Simulation summary

According to r2SCAN, SnTiBa2O6 [No. 225] has a volume of 13.4 Å3/atom.
At the SevenNet-l3i5 (machine-learned potential) level, the neutral Vac_In defect in ordered InSb0.25P0.75 [No. 215] (32-atom simulation cell, with respect to the elemental phases) shows an E_form of 1.89 eV.
At the PBE level, the N_O defect (site 1 of 2) in ZrBaO3 [No. 140] (1 out of 18) shows a lattice parameter a of 5.990 Å, a unit cell dimension c of 8.472 Å, an average bond length at the dopant site (2 nearest neighbors) of 2.158 Å and a per-atom volume change ΔV/V_0 of 0.467 %.
According to PBEsol, the (0 0 1) surface plane of SnTe2 [No. 205] (film 14.9 angstroms in thickness) has an electron affinity of 4.01 eV.
At the PBEsol level, the Ga_Zn defect in ordered Cd0.5Zn0.5O [No. 156] (1 out of 9) shows a calculated E_LUMO − E_HOMO of 0.000 eV.
At the PBEsol level, the (1 0 1) surface plane of ThCr2Si2-type Co2SrP2 [No. 139] (film 3.5 angstroms in thickness) shows a γ_surf of 1.40 J m⁻².
At the r2SCAN level, Ga6PN5 [No. 8] shows a volume of 13.1 Å3/atom.
At the PBE+D3(BJ) level, a neutral S vacancy in TaWSSe3 [P3m1] (24-atom cell) shows an average displacement of first-nearest-neighbor atoms away from the defect site of -0.087 Å and a maximum displacement of a host atom from its unrelaxed position of 0.110 Å.
According to PBE, the (11-20) surface plane of AlAg [No. 187] (film 5.9 angstroms in thickness) has a mean nearest-neighbour distance of 2.674 Å, a separation of the film's two opposite outermost atomic planes of 4.178 Å and a shortest interatomic distance d_min of 2.670 Å.
At the r2SCAN level, the neutral Sb_S defect in NiSbS [No. 198] (24-atom simulation cell, with respect to the elemental phases) shows an E_form of 1.19 eV.
According to MACE-MPA-0 (machine-learned potential), Ga2InAlO6 [No. 8] has a formation energy of -2.10 eV atom⁻¹.
At the PW91 level, the neutral Vac_F defect (1-fold site) in SnTlCsF6 [No. 156] (27-site supercell) shows a net magnetic moment of the simulation cell (spin only) of 1 Bohr magnetons and a largest atomic spin magnetic moment of 0.466 Bohr magnetons.
At the HSE06 level, the C_N defect (site 1 of 6) in AlIn2N3 [No. 156] (with 16.7% carbon) shows a calculated E_LUMO − E_HOMO of 0.000 eV.
At the PBE level, a two-dimensional structure of Sc4Se2TeS3 (remark: doubtful) shows an ionization energy of 5.64 eV.
According to SevenNet-l3i5 (machine-learned potential), ZnCdSeTe [No. 156] has a volume of 29.8 Å3/atom.
At the PET-OMat-S (machine-learned potential) level, ordered ZnS0.5Te0.5 [No. 156] shows a formation energy of -0.57 eV atom⁻¹.
According to HSE06@PBE, CaAs2O6 [P-31m] has a calculated band gap of 5.61 eV.
According to PBEsol, the (1 0 0) surface plane of MoTi4N5 [No. 12] (film 17.2 angstroms in thickness) has a work function Φ of 4.10 eV.
At the PBEsol level, the (1 0 0) surface plane of CuAgO [No. 95] (film 13.2 angstroms in thickness) shows a γ_surf of 0.79 J m⁻².
At the PET-MAD-S 1.6 (machine-learned potential) level, vacancy-ordered double perovskite PtCs2I6 shows a formation energy of -1.14 eV atom⁻¹.
At the revPBE+D3 level, the (1 1 0) surface plane of cubic CsI (film 9.9 angstroms in thickness) shows an electron affinity of 1.39 eV. Experimentally, CsI (Pm-3m) has an electron affinity of 0.1 eV.
According to PBE, rhombohedral perovskite GaLaO3 has a calculated band gap of 3.36 eV. In experiments on GaLaO3 (orthorhombic perovskite, Pnma), the band gap is 4.4 eV.
At the PBEsol level, the (1 1 0) surface plane of rock-salt SrO [No. 225] (film 9.1 angstroms in thickness) shows an ionization energy of 3.10 eV.
According to PBE+D3(BJ), SnGeBi3SbTe8 [No. 8] has a formation energy of -0.19 eV atom⁻¹.
At the PBE level, MoW2Si6 [No. 12] shows a formation energy of -0.39 eV atom⁻¹.
According to PBEsol, Sc2LaS3 [No. 71] has a formation energy of -2.00 eV atom⁻¹.
According to PBE, Sn3RbCs2I9 [No. 164] (remark: doubtful: the cell and its end members may not have kept one structure) has an E_mix (ref. CsSnI3 and RbSnI3, both Pm-3m) of -0.006 meV/atom.
According to r2SCAN, the C_P defect in B2NP [No. 160] (1 out of 7) has a lattice parameter a of 2.849 Å, a unit cell dimension c of 14.27 Å, an average bond length at the dopant site (4 nearest neighbors) of 1.629 Å and a per-atom volume change ΔV/V_0 of -4.980 %.
According to HSE06, the neutral Vac_Cu defect (site 2 of 2) in GaInCu2O4 [No. 51] (32-site supercell) has a calculated widest band gap in the vicinity of the Fermi level of 1.518 eV and a calculated E_LUMO − E_HOMO of 0.000 eV.
At the PBE level, the (0 0 1) surface plane of face-centered cubic Pd (film 3.9 angstroms in thickness) shows a γ_surf of 1.57 J m⁻². Experimentally, Pd (fcc, Fm-3m) has a mean surface energy of 2.1 J/m².
According to PBE+D3(BJ), the Sb_Se defect (site 5 of 5) in Sn2TiSSe5 [No. 156] (1 out of 20) has a lattice parameter a of 3.692 Å, a unit cell dimension c of 18.08 Å, an average bond length at the dopant site (3 nearest neighbors) of 3.007 Å and a per-atom volume change ΔV/V_0 of 0.269 %.
At the PBE level, a film, in (110) orientation, of FeCo (about 12 Å thick, with manganese in place of the outermost iron) shows a mean nearest-neighbour distance of 2.420 Å, a z_max − z_min of the atomic positions of 10.22 Å and a shortest interatomic distance between a substituted site and the remainder of the film of 2.472 Å.